Simulation summary

Task: estimate the HSE06 result for an O atom (bonded to 2 Si at 1.62 to 1.64 Å with an angle of 140°; 2.6 Å from the defect's centre; 5.1 Å into the amorphous SiO2 from the other interface) at an O vacancy (charge 0; 5.6 Å into the amorphous SiO2 from the interface) in a stack of SiO2-on-silicon system with (111) substrate orientation (remark: one small model of the interface).
Answer: intrinsic-atomic-orbital (IAO) charge of O (ground state) -0.91 e